{"compound": "D022 VNi3", "system": "3 GPa", "method": "DFT (PBE)", "mean density of states in a window of roughly ±0.2 eV centred on EF [states/eV per atom]": 0.645, "⟨vF⟩ [10⁵ m/s]": 2.785}
{"compound": "MgZn2O3", "space_group": "Imm2", "system": "+1% uniaxial strain along [010]", "method": "rigid-ion Morse (force field)", "elastic strain energy [meV per atom]": 0.340, "σ (uniaxial, tension positive) [GPa]": 0.891}